First-principles data

- Hf6NO in R-3, (10-10) surface plane, 8.0 Å thick film: HSE06 calculated VBM–CBM gap 0.00 eV
- Sr2CaMg3, (110)-cut slab, thickness ≈ 9 Å, indices referred to the ordered cell: HSE06 calculated VBM–CBM gap 0.00 eV